Calculated properties

- ordered Hf0.25Zr0.25Ti0.5TaGe (space group No. 38): GAM (remark: doubtful: the cell and its end members may not have kept one structure) excess enthalpy over a mechanical mixture of I4mm HfTiTa2Ge2 and I4mm ZrTiTa2Ge2 0.333 meV/atom